Simulation summary

tetragonal CrMo4Si3 (I4/mcm), +0.5% biaxial strain in the (100) plane; PBEsol; N(E) within ~0.4 eV of EF: 0.707 states/eV per atom; strain-induced change in total energy: 0.968 meV per atom; ⟨σ∥⟩ (tension positive): 2.277 GPa
orthorhombic Co4Ge4Hf3 (Immm); r2SCAN; N(E) within ~0.4 eV of EF: 0.619 states/eV per atom
orthorhombic CdO6Sn3Zn2 (Cmm2); vdW-DF-cx; N(E) within ~0.4 eV of EF: 0.156 states/eV per atom
trigonal NaO9Sr3Ta2 (P-3m1); LDA; N(E) within ~0.4 eV of EF: 0.540 states/eV per atom
tetragonal TaTi2W5 (P42/mmc); N12; N(E) within ~0.4 eV of EF: 1.056 states/eV per atom
rhombohedral Cr4V3 (R-3), at 7.5 GPa; optB88-vdW; N(E) within ~0.4 eV of EF: 0.820 states/eV per atom
orthorhombic AlO4W (Immm), at 20 GPa; WC (remark: doubtful: the cells may differ in a second way, such as a distortion that only some of them made, so their differences needn't come from the stated change); N(E) within ~0.4 eV of EF: 0.464 states/eV per atom
rhombohedral Co9HfZr2 (R-3m), +1% biaxial strain in the (0001) plane; PBEsol; N(E) within ~0.4 eV of EF: 1.535 states/eV per atom; strain-induced change in total energy: 3.542 meV per atom; ⟨σ∥⟩ (tension positive): 4.255 GPa
monoclinic La2Nb2O7 (C2/m); PBEsol; N(E) within ~0.4 eV of EF: 0.524 states/eV per atom
monoclinic AgAu3Pd4V4 (C2), +1% biaxial strain in the (001) plane, other dimensions held; PBEsol (remark: doubtful); N(E) within ~0.4 eV of EF: 0.823 states/eV per atom; largest local magnetic moment (spin contribution): 0.981 Bohr magnetons; strain-induced change in total energy: 3.475 meV per atom; ⟨σ∥⟩ (tension positive): 3.773 GPa
tetragonal Ag9Cr2Ti (P4/mmm), on the lattice of TiCr2Pt9; PBEsol; N(E) within ~0.4 eV of EF: 0.592 states/eV per atom; spin polarisation near the Fermi level: 7.28 %; Voigt–Reuss–Hill shear modulus: 52.09 GPa; E_Hill: 144.9 GPa; C11: 253.8 GPa; C12: 201.4 GPa
monoclinic Ba4Sb5Sn2 (P2/m), on the lattice of Ba4Sn2Bi5; AM05; N(E) within ~0.4 eV of EF: 0.469 states/eV per atom
tetragonal Au9Ga2Zn (P4/mmm); r2SCAN; N(E) within ~0.4 eV of EF: 0.345 states/eV per atom
La2InTe (Imma); r2SCAN; N(E) within ~0.4 eV of EF: 0.682 states/eV per atom
orthorhombic IrC4N2H4Br2 (Cmmm); r²SCAN+rVV10 (remark: doubtful: a missing or small moment may come from starting with too little spin, or none); N(E) within ~0.4 eV of EF: 0.233 states/eV per atom
tetragonal AgAuBa4N2Rh2 (I4/mmm); PBEsol; N(E) within ~0.4 eV of EF: 0.407 states/eV per atom
Sb2AsTe (P2/m), P2/m order with 67% unlike pairs; PBEsol; N(E) within ~0.4 eV of EF: 0.560 states/eV per atom; E − E(R-3m ordering): 58.64 meV per atom
orthorhombic AgMgSe4Zn2 (Fmm2); HSE06; N(E) within ~0.4 eV of EF: 0.446 states/eV per atom
rhombohedral Ga7N2P2Sb3 (R3m); PBEsol; N(E) within ~0.4 eV of EF: 0.151 states/eV per atom
rhombohedral Al2Ga5N5Sb2 (R3m); r2SCAN; N(E) within ~0.4 eV of EF: 0.127 states/eV per atom
orthorhombic GeMoTi (Pnma), at 7.5 GPa; PBEsol; N(E) within ~0.4 eV of EF: 0.528 states/eV per atom
HfZrV6Ge4 (Amm2), -2.4% biaxial strain in the (001) plane; r²SCAN+D3(BJ) (remark: doubtful: the average over energy may be far from the value at the Fermi level itself, and can even change the other way); N(E) within ~0.4 eV of EF: 0.460 states/eV per atom
orthorhombic HgIn4Te3 (Fmmm); PBEsol; N(E) within ~0.4 eV of EF: 0.536 states/eV per atom
monoclinic AgO5Te2 (C2/c), -1.6% biaxial strain in the (001) plane; rev-vdW-DF2; N(E) within ~0.4 eV of EF: 0.244 states/eV per atom; strain-induced change in total energy: 2.952 meV per atom; ⟨σ∥⟩ (tension positive): -1.869 GPa
trigonal BiNb2Te3 (P-3m1); LDA; N(E) within ~0.4 eV of EF: 0.867 states/eV per atom
Pt9LiAg2 (P-3m1), +1.6% biaxial strain in the (0001) plane; vdW-DF-C09; N(E) within ~0.4 eV of EF: 0.828 states/eV per atom
orthorhombic Bi3Pd8SbSr4 (Fmm2), +1.5% biaxial strain in the (010) plane; HSE06; N(E) within ~0.4 eV of EF: 0.309 states/eV per atom; strain-induced change in total energy: 3.291 meV per atom; ⟨σ∥⟩ (tension positive): 1.413 GPa
orthorhombic Al6Mn, -2.4% uniaxial strain along [010], other dimensions held; r2SCAN; N(E) within ~0.4 eV of EF: 0.292 states/eV per atom; strain-induced change in total energy: 6.313 meV per atom; uniaxial normal stress (compression negative): -5.795 GPa
orthorhombic ordered La2GeS0.5Se0.5 (Imma), Imma order with 62% unlike pairs; r2SCAN (remark: doubtful); N(E) within ~0.4 eV of EF: 0.330 states/eV per atom
trigonal Ag4AuCoSn6 (P-3m1); LDA; N(E) within ~0.4 eV of EF: 0.473 states/eV per atom
trigonal ordered Hf0.5Ti0.5As0.5Sb0.5 (P3m1), P3m1 order with 38% unlike pairs; r²SCAN+rVV10; N(E) within ~0.4 eV of EF: 0.471 states/eV per atom
Ba2FeTaO6 (P4/mmm), P4/mmm order with 33% unlike pairs; PBEsol; N(E) within ~0.4 eV of EF: 0.213 states/eV per atom; spin polarisation near the Fermi level: -41.53 %; largest local magnetic moment (spin contribution): 3.389 Bohr magnetons